Computed values

Compound; Symmetry; Functional; Shortest O–X distance (X in the first shell) [Å]; Longest O bond length in the first coordination shell [Å]
manganese(II) oxide; Cm; r2SCAN; 2.025; 2.036
C₁₈H₁₅NO₂; P2₁; HSE06+D3; 1.225; 1.484
C5H5NO3S; P21/c; HSE06+D3; 1.438; 1.453
Bi₂RuTiO₆; C2/m; r2SCAN; 1.917; 2.024
HfGeN2O; Cc; HSE06; 1.754; 1.922
C₆HF₅O; Cc; r²SCAN+D3(BJ); 0.968; 0.975
fergusonite yttrium niobate; C2/c; HSE06; 1.842; 1.912
NiVO₄; P2/c; r2SCAN; 1.780; 2.019
Bi2InO4F; C2/m; r2SCAN; 2.201; 2.499
wolframite-type zinc tungstate; -; HSE06; 1.787; 2.130
Pb2Ti4O9F2; C2/m; r2SCAN; 1.773; 2.073